Calculated properties

Cd2ZnSe3 (Imm2) / a search for surface states (r2SCAN+rVV10) (remark: may differ on a face or cut of like energy) / theoretical semilocal surface band gap 1.09 eV
KZnAsO4 (I-4) / r2SCAN+rVV10 / shear modulus 7 GPa / Young's modulus 21 GPa
Mg16TiAl12 (I-43m), element: Ti / r2SCAN, harmonic / lowest optical phonon at Γ (negative if imaginary) by r2SCAN 93 cm⁻¹ / highest phonon at Γ without the LO shift by r2SCAN 353 cm⁻¹ / lowest phonon among the waves that double the cell (negative if imaginary) by r2SCAN 47 cm⁻¹ / most imaginary phonon (negative, or 0 if there is none) by r2SCAN 0 cm⁻¹ / top of the phonon spectrum by r2SCAN 353 cm⁻¹ / mean phonon frequency by r2SCAN 204 cm⁻¹
Zr6As2O (C2/m), (100) facet / GGA-PBEsol / surface energy 1.9 J/m²
CoAsS (Pmn2_1) / r2SCAN meta-GGA / bulk modulus 141 GPa
Ba3OTe2 (P4/nmm) / r2SCAN+rVV10 / volume 39 Å³ per atom
ScRh3B (Pm-3m), (100) surface / r2SCAN+rVV10 / surface energy 2.5 J/m²
NaAuIn2 (Cmcm), neutral v_Au defect / r2SCAN meta-GGA / change of the net moment by a vacancy 0.00 μB
NbBr2 (C2/m) / r2SCAN+rVV10 / density 4.76 g/cm³ / energy above competing phases 46 meV/atom / cohesive energy 4.23 eV/atom
wurtz-kesterite Ag2ZnSiS4 / the study of doping limits (r2SCAN+rVV10, against HSE06's band edges) / n-type doping limit below the conduction-band bottom 1.24 eV / p-type doping limit above the valence-band top 0.33 eV / lower doping limit 0.33 eV
Ag2HgSiSe4 (I-42m) / r2SCAN meta-GGA / theoretical band gap 0.3 eV
Tl2GeSe3 (P-1), (100) facet / r2SCAN meta-GGA (remark: on (100), C next to Ge, H to Ge and Se) / barrier to splitting adsorbed CH4 in r2SCAN 3.00 eV / barrier to splitting gaseous CH4 in r2SCAN 2.923 eV / transition-state energy for splitting CH4 in r2SCAN 2.92 eV
Li4MgSb2 (R3m) / r2SCAN+rVV10 / flatness of the equilibrium shape 1
Sc7SbS5 (Cmcm) / r2SCAN+rVV10, for its lowest face / surface energy 0.90 J/m² / work function 3.13 eV
α-Cd3TeO6 / r2SCAN+rVV10 / bulk modulus 152 GPa
BaSn2Bi (P4/mmm) / r2SCAN+rVV10 / density 7.76 g/cm³ / energy above competing phases 125 meV/atom / cohesive energy 3.38 eV/atom / states at Fermi level 0.63 per eV per atom
MgZr16As15 (Im-3m) / r2SCAN meta-GGA / volume 20 Å³ per atom
Sn8Nb7O24(PO4) (Cm) / r2SCANh / theoretical least direct gap 2.59 eV / theoretical band gap with spin-orbit coupling 2.55 eV / density 5.57 g/cm³ / energy above competing phases 124 meV/atom
Ca4Sb2Te (I-42d), (100) surface / r2SCAN meta-GGA (remark: may be polar) / surface energy 0.8 J/m²
BaLaCuS3 (Pnma) / r2SCAN meta-GGA / formation energy -2.0 eV per atom
Zn2SnGeN4 (Pmn21) / HSE06 hybrid DFT / theoretical band gap 2.0 eV
AgMg8Al15O32 (R-3m) / r2SCAN meta-GGA / shear modulus 102 GPa / Young's modulus 260 GPa
Ir3Si (I4/mcm) / r2SCAN meta-GGA / formation energy -0.4 eV per atom; vs observed: formation enthalpy -0.398 eV/atom (298 K)
Zr6RuO (P-1) / r2SCAN meta-GGA / bulk modulus 129 GPa